First-principles data

crystal, symmetry, system, functional, remark, result
2H-BaCoO3, P63/mmc, -, PBE+rVV10L, -, net magnetic moment 0.20 μB per atom
Zn₃Pb₂SiCl₁₈, -, sheet, HSE06@PBE, -, electron affinity 5.98 eV
HfTaSi₂, "R-3m, rhombohedral", +2% [11-20] uniaxial strain, LDA (VWN), -, density of states within about 0.2 eV of the Fermi level 0.551 states/eV per atom; mean Fermi velocity 4.666 10⁵ m/s
Ge₂Bi₂S₅, -, sheet, TPSS, -, electron affinity 5.17 eV
Li₂Sn₂C₃, "R3m, rhombohedral", "(0001) in-plane biaxial strain of +1.6%, no out-of-plane cell relaxation", PBEsol, -, "density of states within about 0.2 eV of the Fermi level 0.348 states/eV per atom; energy relative to the unstrained cell 4.541 meV/atom; mean in-plane stress, positive in tension 3.401 GPa"
Mn3PtN, P-4m2, "-3.6% biaxial strain in the (001) plane, other dimensions held", PET-OMat-S (machine-learned potential), doubtful, "energy relative to the unstrained cell 25.22 meV/atom; mean in-plane stress, positive in tension -9.176 GPa"
Ta₂W₃MoN₆, "Amm2, orthorhombic", "+4.5% uniaxial deformation along [010], cell otherwise fixed", PBE, doubtful, energy relative to the unstrained cell 37.73 meV/atom
Ba2SrZr3O9, P4/mmm, -, rigid-ion Morse (force field), -, lowest optical phonon at the zone centre (negative if imaginary) 69.81 cm⁻¹
NaPt₂S₃, "R-3m, rhombohedral", -, HSE06@PBE, -, calculated smallest direct gap 1.876 eV
CsGdHgSe₃, "Cmcm, orthorhombic", -, PBE+U, -, "calculated gap between filled and empty bands at the mesh's k-points, which can be wider than the band gap (0 if under 0.1 eV) 1.33 eV"
Fe, I4/mmm, +2.25% shear strain between [100] and [001], PBE, -, mean distance to the nearest neighbour 2.419 Å; shortest distance from Fe to its first shell of neighbours 2.419 Å; longest distance from Fe to its first shell of neighbours 2.532 Å
Heusler MnPd₂Ge, -, "(001) in-plane biaxial strain of +3%, no out-of-plane cell relaxation", WC, -, calculated band gap 0.00 eV
Fe4Co3Ni, Pmm2, +2% biaxial strain in the (010) plane, PBEsol, -, "density of states within about 0.2 eV of the Fermi level 1.079 states/eV per atom; spin polarisation near the Fermi level -61.54 %; largest spin moment on one atom 2.556 μB; mean in-plane stress, positive in tension 7.634 GPa"
AlB2-type VB₂, "P6/mmm, hexagonal", -, PBEsol, -, elastic constant C13 134.0 GPa; elastic constant C33 515.3 GPa; elastic constant C44 238.8 GPa; Poisson's ratio (Hill average) 0.170; longitudinal speed of sound in a polycrystal 11.04 km/s; transverse speed of sound in a polycrystal 6.966 km/s
RuNi, "P4/mmm, tetragonal", under +3% shear between [001] and [100], LDA, -, density of states within about 0.2 eV of the Fermi level 1.356 states/eV per atom; mean Fermi velocity 3.755 10⁵ m/s; energy relative to the unstrained cell 6.772 meV/atom; shear stress 6.208 GPa
ordered W₀.₂₅Mo₀.₇₅Te₂, "Imm2, orthorhombic", (010) in-plane biaxial strain of +2%, rev-vdW-DF2, -, volume 26.1 Å³ per atom